DFT results

At the HSE06 level, Na2GeTeO6 (space group R3) shows a calculated smallest valence-to-conduction band separation at the same k-point of 5.08 eV and a calculated energy gap including spin-orbit interaction of 4.94 eV.
According to r²SCAN+U+rVV10, RbCu3O4 (space group P4/mmm) has a net magnetic moment μ of 0.00 Bohr magnetons per atom.
According to r2SCAN, the CuAl2-type iron digermanide(110) surface (slab: large) has a C adsorption energy (r2SCAN) of 2.88 eV, an O adsorption energy (r2SCAN) of -0.03 eV and a difference in adsorption energies (C minus O) at the r²SCAN level of 2.91 eV.
At the r2SCAN level, TlAgMgHgS4 (space group I-4) shows a K_0 of 56 GPa.
According to r2SCAN, RuPd7Si4 (space group P-43m) has a mean surface energy of the equilibrium morphology of 1.45 J/m^2, a flatness of the Wulff polyhedron of 1, a Wulff shape elongation of 1, an equilibrium morphology sphericity of 0.93 and a formation energy E_f of 5 nm NPs of -0.467 eV/atom.
At the r²SCAN+rVV10 level, Li2Ag8Pb5Mg5S20 (space group C2) shows a formation energy per atom of -0.62 eV/atom.
At the r²SCAN+rVV10 level, NaB3As (space group P-3m1) shows a volumetric mass density of 3.13 g cm⁻³, a decomposition energy ΔE_d (compound minus competing phases) of 135 meV atom⁻¹ and an atomisation energy per atom of 4.78 eV/atom.
According to r2SCAN, IrZn (space group P-6m2) has a mean atomic volume of 13.8 Å3/atom.
According to HSE06, Sc2WO6 (space group C2/c) has a calculated smallest valence-to-conduction band separation at the same k-point of 3.97 eV and a calculated energy gap including spin-orbit interaction of 3.95 eV.
At the r2SCAN level, a neutral N-site vacancy in Hf7Nb2N9 (space group I4mm) (nitrogen chemical potential at its upper limit) shows a defect formation enthalpy ΔH_f of 0.15 eV.
At the r2SCAN level, Zr6C5Sb2 (space group P-3m1) shows a volumetric mass density of 6.43 g cm⁻³, a decomposition energy ΔE_d (compound minus competing phases) of 20 meV atom⁻¹, an atomisation energy per atom of 6.84 eV/atom and a density of states at the Fermi level of 0.15 per eV per atom.
According to HSE06, CaCoSc2SbI4 (space group R3m) has a calculated smallest valence-to-conduction band separation at the same k-point of 1.56 eV and a calculated energy gap including spin-orbit interaction of 1.24 eV.
According to HSE06, Sr3Ca3CuNi4O15 (space group C2) has a calculated smallest valence-to-conduction band separation at the same k-point of 2.01 eV.
According to HSE06, Ba5Sn4O13 (space group P4/mmm) has a calculated energy band gap of 2.66 eV.
Experimentally, Bi2Te3 (R-3m) has a density of 7.862 g/cm³ (tellurobismuthite, Bi2Te2S type, 298 K, X-ray diffraction) and a cohesive energy of 2.34 eV per atom (heats of formation). At the r2SCAN level, rhombohedral dibismuth tritelluride (space group R-3m) shows a volumetric mass density of 7.28 g cm⁻³ and an atomisation energy per atom of 2.55 eV/atom.
At the r2SCAN level, a neutral Mn-site vacancy in Er2MnN3 (space group Immm) (remark: 4f moments left out) shows a vacancy-induced change in total magnetic moment of 6.21 μ_B.
According to r2SCAN, the H interstitial in SrTh3Al8 (space group Pmmn) has an interstitial hydrogen binding energy of 0.57 eV, a volume occupied by a single inserted H atom of -1.7 Å^3 and a change in total magnetic moment of the cell on adding one H atom of 0.00 μ_B.
According to r2SCAN, Ca9Fe2N8 (space group C2/m) has a K_0 of 57 GPa.
According to r2SCAN, KGd2H2S2 (space group R-3m) (remark: the magnetic order is undecided) has a net magnetic moment μ of 2.11 Bohr magnetons per atom.
According to r2SCAN, NaSrPaZrO6 (space group R3) has a volumetric mass density of 5.73 g cm⁻³, a decomposition energy ΔE_d (compound minus competing phases) of 69 meV atom⁻¹ and an atomisation energy per atom of 6.61 eV/atom.
According to HSE06+D3, TlYSe2 (space group I4/mcm) has a net magnetic moment μ of 0.00 Bohr magnetons per atom.
According to r²SCAN+D4, Th2N3H2 (space group R-3m) has a K_0 of 66 GPa.
At the r²SCAN+rVV10 level, ThAl4C4 (space group I4/m) shows a net magnetic moment μ of 0.00 Bohr magnetons per atom.
According to r2SCAN, Ti4Au5C3 (space group P6_3/mmc) has a formation energy per atom of -0.61 eV/atom.
At the r2SCAN level, the (11-20) surface of RhPd4In4Ga (space group R3m) (remark: on (11−20), nearest to Rh) shows a r2SCAN H2(g) dissociative chemisorption barrier of 0.16 eV.
According to r2SCAN, SrZrVGeO (space group P4/nmm) has a formation energy per atom of -1.57 eV/atom.
According to r2SCAN, GaTi17O36 (space group I-4m2) has a net magnetic moment μ of 0.00 Bohr magnetons per atom.
At the r2SCAN level, vanadium(II) sulfide (space group Cmcm) shows a largest atom-resolved magnetic moment of 2.29 μ_B, a magnetisation μ_0M of 0.00 T and an energy by which FM order is favored over the best competing order of -290 meV per magnetic atom.
According to r2SCAN, Ta6Pd16Si7 (space group Fm-3m) has a shear modulus G of 73 GPa and a modulus of elasticity in tension of 197 GPa.
At the HSE06 with spin-orbit coupling where it matters, averaged at 300 K, over all directions level, Ag4SnGe3P4H12I12 (space group P1) (carriers: holes) shows an average hole effective mass (HSE06) of 0.51 mₑ.
According to r2SCAN, K2SnO2 (space group P2_12_12_1) has a formation energy per atom of -1.56 eV/atom.
According to r2SCAN, Cs3Na2Ti8O18 (space group Pm) (remark: the magnetic order is undecided) has a largest atom-resolved magnetic moment of 0.16 μ_B, a magnetisation μ_0M of 0.03 T, an abs(P(E_F)) of 92 % and an energy by which FM order is favored over the best competing order of 0.0 meV per magnetic atom.